Calculated properties

[r²SCAN+rVV10] B-doped silica glass with B/Si = 4/15 (simulated as Si₃₀B₈O₇₂), reaction Si-O + NH3 → Si-NH2 + H-O of one molecule with one Si-O bond, with the unreacted molecule near a typical 1.61 Å bond between the Si to be attacked (4 O neighbors) and the leaving O (2 Si neighbors, bond angle 153°) (remark: the glass is a bond-switching model; other bonds change too): attacked-Si Bader charge = 3.27 e, leaving O Bader charge = -1.63 e, q_Bader(N of the molecule) = -1.32 e, net atomic charge of the transferred H from Bader analysis = 0.46 e
[r²SCAN+rVV10] amorphous Si4O5N2, reaction Si-N + HCl → Si-Cl + H-N of one molecule with one Si-N bond, at one 1.73 Å bond picked as typical, with the attacked Si bonded to 2 O and 2 N, and the leaving N to 3 Si at angles of 107° and 129° to the bond, at the transition state (remark: a learned potential made the glass; the attacked bond doesn't fully break): attacked-Si Bader charge = 3.17 e, leaving N Bader charge = -2.14 e, q_Bader(Cl of the molecule) = -0.66 e, net atomic charge of the transferred H from Bader analysis = 0.47 e